When the Ca1 F6 Mn1 (001) surface (Fm-3m) (4.0 Å thick) is calculated with HSE06, the largest local spin magnetic moment μ<sub>spin</sub> is 2.842 μ_B.
We ran CHGNet 0.3.0 (machine-learned potential) on Co3 Si1 (Cmcm) and found that its volume is 10.8 Å3/atom.
When the Ge2 La1 Ni1 (001) surface (Pnma) (15.7 Å thick) is calculated with HSE06, the work function is 3.83 eV.
When BaSrNiH4 (Cmcm) is calculated with PET-OMat-S (machine-learned potential), the v<sub>t</sub> (polycrystal) is 1.984 km s⁻¹ and the elastic-constant Debye temperature T<sub>D</sub> is 260.1 K.
Experimentally, undoped GaAs0.25Sb0.75 (alloy, F-43m) has a band gap of 0.68 eV (polycrystal, 300 K, optical). When an aluminum substitutional on gallium (site 2 of 6) in As1 Ga4 Sb3 (Cm) (with 3.12% aluminum) is calculated with HSEsol, the calculated largest gap near E<sub>F</sub> is 0.880 eV and the calculated E<sub>LUMO</sub> − E<sub>HOMO</sub> is 0.880 eV.
We ran GW (G0W0 from HSE06) on Ag2 Pt4 S3 Se3 (P3m1) and found that its calculated band gap E<sub>g</sub> is 0.49 eV.
We ran PET-OMAD-S (machine-learned potential) on the Hf1 Sc1 Zn2 (110) surface (Fm-3m) (4.6 Å thick) and found that its surface energy γ is 1.50 J/m².
When Pt substituting for Pd in Ba2Pd6AuB (R-3m) (1 in 24) is calculated with r2SCAN, the lattice parameter a is 5.889 Å, the unit-cell parameter c is 19.96 Å, the mean nearest-neighbor distance d<sub>NN</sub> of the dopant site is 2.062 Å and the change in cell volume per atom is 0.014 %.
When Ba1 Bi2 In4 (P4<sub>2</sub>/mnm) is calculated with PBEsol, the E<sub>f</sub> is -0.26 eV atom⁻¹.
We ran r2SCAN on La2Ni4AuSb3 (P-4m2) and found that its lattice parameter a is 4.448 Å and its unit-cell parameter c is 9.985 Å.
We ran PBEsol on the Co2 Ni1 Pd2 (11-20) surface (R3m) (5.2 Å thick) and found that its surface energy γ is 2.15 J/m².
We ran r2SCAN on a neutral missing oxygen atom (2-fold site) in Bi2 Na1 O6 Ta1 (R3) (vs. pure elements, 40 atoms/cell) and found that its defect formation energy is 5.00 eV.
When Hg2 S1 Te2 Zn1 (P3m1) is calculated with PBEsol, the lattice parameter a is 4.355 Å and the unit-cell parameter c is 10.65 Å.
We ran LDA on a neutral Al-on-As antisite (next to 1 Al and 3 In) in In3GaAl2As6 (Cm) (36-atom cell) (remark: doubtful) and found that its cell spin magnetic moment is 0.297 μ_B and its largest local spin magnetic moment μ<sub>spin</sub> is 0.082 μ_B.
When the (11-20) surface of MnCo3 (P-6m2) (3.7 Å film) is calculated with HSE06, the calculated band gap E<sub>g</sub> is 0.00 eV.
When Ir1 La1 O6 Sb1 (P312) is calculated with r2SCAN-L, the mean density of states in a window of roughly ±0.4 eV centred on E<sub>F</sub> is 0.452 states/eV per atom, the spin polarization ratio near the Fermi energy is -55.78 % and the largest local spin magnetic moment μ<sub>spin</sub> is 0.595 μ_B.
When the NiAs-type NbS (10-10) surface (11.3 Å thick) is calculated with HSE06, the work function is 3.98 eV.
When Ni3 Sn2 Zr2 (R3m) is calculated with PBEsol, the E<sub>f</sub> is -0.61 eV atom⁻¹.
When the Ag1 Au1 Ba1 Mg1 (11-20) surface (R3m) (9.5 Å thick) is calculated with HSE06, the mean density of states in a window of roughly ±0.2 eV centred on E<sub>F</sub> is 0.448 states/eV per atom.
We ran r2SCAN on the Mg1 Sr1 Zn1 (001) surface (P4/nmm) (8.0 Å thick) and found that its mean nearest-neighbour distance is 3.042 Å, its geometric slab thickness excluding atomic radii is 5.477 Å and its minimum atomic pair distance r<sub>min</sub> is 2.861 Å.
When an yttrium substitutional on calcium in Ca1 Cu3 O4 (Cmmm) (1 out of 4) is calculated with r2SCAN+D3(BJ) (remark: doubtful: the moment doesn't fit the electron count, so bands are partly filled on this k-mesh), the cell spin magnetic moment is 3.953 μ_B and the largest local spin magnetic moment μ<sub>spin</sub> is 0.537 μ_B.
When Sc2Au3Ag (P4mm) is calculated with r2SCAN, the volume is 18.4 Å3/atom.
We ran LDA on a sheet of HgNO3I (Pnma) (2 layers) and found that its electron affinity χ is 4.42 eV.
When Ge5 O12 Si1 (Cm) is calculated with PBEsol (remark: doubtful: the cell and its end members may not have kept one structure), the mixing enthalpy with respect to Ibam SiO<sub>2</sub> and Ibam GeO<sub>2</sub> is 5.317 meV/atom.
We ran HISS on a slab cut parallel to the (001) plane of Ag1 Cu8 Pt3 (roughly 13 Å in thickness, a {111} face of the cubic parent, outermost copper substituted with nickel) (remark: doubtful: the cells may differ in a second way, such as a distortion that only some of them made, so their differences needn't come from the stated change) and found that its work function is 4.64 eV.
We ran LDA on the Sn1 Zr2 (001) surface (Pnma) (4.6 Å thick) and found that its work function is 4.17 eV.
When Cd substituting for Ru (site 2 of 2) in Ru2Si (Pnma) (1 in 16) is calculated with r2SCAN, the mean density of states in a window of roughly ±0.4 eV centred on E<sub>F</sub> is 0.712 states/eV per atom.
When the Ge1 N1 Sr2 Zn1 (010) surface (P2<sub>1</sub>/m) (3.8 Å thick) is calculated with HISS, the E<sub>vac</sub> − E<sub>VBM</sub> is 2.67 eV.
We ran PBEsol on Ag4 Au3 Mg2 (C2/m) and found that its volume is 16.9 Å3/atom.
When the Cu1 Ga2 Te4 (101) surface (I-42m) (10.3 Å thick) is calculated with HSE06, the work function is 5.52 eV.
When the neutral oxygen self-interstitial in Hf1 O10 V2 W1 (P4) (calculated in a cell of 28 atoms) is calculated with DD-RSH-CAM, the calculated largest gap near E<sub>F</sub> is 3.452 eV and the calculated E<sub>LUMO</sub> − E<sub>HOMO</sub> is 3.452 eV.
When the Eu1 Ir1 Sn2 (010) surface (Cmcm) (5.5 Å thick) is calculated with HISS, the magnetic moment per atom is 1.73 μB/atom.